First-principles data

ωB97M-V//ωB97X-D3(BJ) predicts that the dissociative attachment process e + GeHI2 → H + GeI2⁻ in the gas phase (remark: not checked against measurements) has a 0 K thermochemical threshold energy of -0.43 eV.
r²SCAN-D4//ωB97X-D3(BJ) predicts that the gas-phase ion-pair formation e⁻ + Al(CH2tBu)Cl2 → Al(CH2tBu)Cl⁺ + Cl⁻ + e⁻ (remark: not checked against measurements) has a 0 K thermochemical threshold energy of 7.87 eV.
PBE0-D3(BJ)//ωB97X-D3(BJ) predicts that the gas-phase dissociative ionization e⁻ + GaH2Et → GaH2⁺ + C2H5 + 2 e⁻ (remark: not checked against measurements) has a 0 K thermochemical threshold energy of 9.93 eV.
PBE0-D3(BJ)//ωB97X-D3(BJ) predicts that the gas-phase dissociative ionization e⁻ + InH3(py) → InH3 + pyridine⁺ + 2 e⁻ (py: pyridine) (remark: not checked against measurements) has a 0 K thermochemical threshold energy of 9.75 eV.
B2GP-PLYP-D3(BJ)//ωB97X-D3(BJ) gives Br⁺ fragment ion production via e⁻ + ZrBr4 → ZrBr3 + Br⁺ + 2e⁻ in the gas phase (remark: not checked against measurements) a 0 K thermochemical threshold energy of 16.00 eV.
B2GP-PLYP-D3(BJ)//ωB97X-D3(BJ) gives the gas-phase dissociative ionization e⁻ + SnMe(OMe) → SnMe⁺ + OCH3 + 2 e⁻ (remark: not checked against measurements) a 0 K thermochemical threshold energy of 10.14 eV.
ωB97M-V//ωB97X-D3(BJ) predicts that the gas-phase dissociative ionization e⁻ + TiCpF3 → TiCpF2⁺ + F + 2 e⁻ (remark: not checked against measurements) has a 0 K thermochemical threshold energy of 13.00 eV.
B2GP-PLYP-D3(BJ)//ωB97X-D3(BJ) predicts that the ion-pair process e⁻ + BBr3(CO) → [BBr3]⁻ + [CO]⁺ + e⁻ (gas phase) (remark: not checked against measurements) has a 0 K thermochemical threshold energy of 13.24 eV.
r²SCAN-D4//ωB97X-D3(BJ) predicts that the dissociative attachment process e + ClCN → N + CCl⁻ in the gas phase (parent molecule: cyanogen chloride) (remark: not checked against measurements) has a 0 K thermochemical threshold energy of 6.36 eV.
r²SCAN-D4//ωB97X-D3(BJ) gives the breakup of a free Ti(NH2) molecule into atomic titanium and NH2⁻ on electron capture (remark: not checked against measurements; a ground state's spin is unsure) a 0 K thermochemical threshold energy of 3.46 eV.
ωB97M-V//ωB97X-D3(BJ) gives the gas-phase dissociative ionization e⁻ + PhCF3 → Ph + CF3⁺ + 2 e⁻ (parent molecule: trifluoromethylbenzene) a 0 K thermochemical threshold energy of 13.71 eV.
CCSD(T)//ωB97X-D3(BJ) predicts that the gas-phase dissociative electron attachment e⁻ + MoBr → Mo + Br⁻ (remark: not checked against measurements) has a 0 K thermochemical threshold energy of -0.10 eV.